compound & symmetry & case & functional & remark & result & measured \\
\hline
orthorhombic Al4P3As & Amm2 & - & GFN1-xTB (tight binding) & - & shear modulus (Hill average) 35.66 GPa; Young's modulus (Hill average) 91.41 GPa; highest zone-centre vibration of the computed cell 384.9 cm⁻¹; Poisson's ratio (Hill average) 0.282; Vickers hardness (empirical estimate) 5.384 GPa; longitudinal speed of sound in a polycrystal 6.627 km/s & - \\
cubic BaSr3F8 & Pm-3m & - & PBEsol & - & energy of formation -3.9 eV per atom & - \\
monoclinic Hf4ZrTiN6 & Cm & - & r²SCAN & - & energy of formation -2.0 eV per atom & - \\
silicon (Si) & - & (001) facet, H-terminated 20.4 Å slab & HSE06@PBE & - & electron affinity 3.7 eV & - \\
orthorhombic GeSi7 (010) & Cmm2 & H-terminated 19.0 Å slab & PBEsol & - & ionization potential 4.4 eV & - \\
TiOBr & Pmmn & - & PBE+D3(BJ) & - & density of states within about 0.2 eV of the Fermi level 0.529 states/eV per atom & - \\
WNbSi4 & - & (001) film, about 12 Å thick & SCAN & - & work function 4.3 eV & - \\
black arsenic & - & two-dimensional crystal, thickness of 2 layers & PBE+D3(BJ) & doubtful & work function 4.1 eV & As (R-3m): work function 3.75 eV (flagged relatively uncertain, photoemission) \\
cubic Ga8P7As & F-43m & P-site Si (site 2 of 2), x_Si = 7.14% & PBE & - & lattice constant a 11.09 Å; mean distance from the doped site to its 4 nearest neighbours 2.404 Å; change in volume per atom 0.513 % & - \\
hexagonal magnesium tin nitride (MgSnN2) & P-6m2 & (11-20) facet, film thickness 3.7 Å & WC & - & electron affinity 4.3 eV & - \\
ilmenite-type magnesium metagermanate (11-20) & R-3 & film thickness 7.4 Å & PBEsol & - & electron affinity 4.4 eV & - \\
orthorhombic MgZnO2 & Amm2 & - & PBE & - & calculated widest gap near the Fermi level 1.654 eV; calculated gap between filled and empty levels 1.654 eV & Mg0.5Zn0.5O (alloy): band gap 4.5 eV (film, metastable solid solution) \\
W3Te4S2 & - & sheet & PBEsol & - & highest zone-centre vibration of the computed cell 377.4 cm⁻¹ & - \\
corundum-type gallium oxide & - & O-site N, x_N = 16.7% & MS2 & - & net spin moment of the cell 1 μB; largest spin moment on one atom 0.285 μB & - \\
FeAl & Pm-3m & (110) surface, 10.1 Å film & PW91 & doubtful: it includes the strain energy of another functional's geometry & surface energy 1.8 J/m² & - \\
Nb5VN3 & Cm & (010) surface, 18.2 Å film & PBE & - & density of states within about 0.2 eV of the Fermi level 0.631 states/eV per atom & - \\